Calculated properties

m-ZrO2, Ge(Zr)–Cl(O) center, charge 0, spin 1/2, on the O site with 3 Zr at a mean 2.09 Å, about C1 symmetry, nucleus: Cl with 1 Ge at 2.43 Å, 2 Zr at 2.44 to 2.53 Å and 2 O at 2.71 to 2.72 Å, part of the defect, 2.43 Å from the atom with the most spin; DD-PBE0 on HSE06 geometries (remark: this charge is never the stable one); eQV_zz/h for ³⁵Cl -12.3 MHz; Voronoi atomic spin population ρ 0.094 electrons